Simulation summary

compound	case	functional	remark	vertical level above valence band of amorphous ZrO2 (charge -1 to -2) [eV]	relaxation energy after the vertical transition (charge -1 to -2) [eV]	vertical level above valence band of amorphous ZrO2 (charge -2 to -1) [eV]	relaxation energy after the vertical transition (charge -2 to -1) [eV]	mass-weighted displacement ΔQ between the charge states (-1/-2) [amu^½ Å]
V_O near the a-ZrO2/a-SiO2 interface	5.7 Å into the amorphous ZrO2 from interface 2, at a site bonded to 3 Zr	HSE06	one site in one model; the glass itself may hold the carrier; this method missed its lab check	5.42	0.64	3.95	0.83	3.1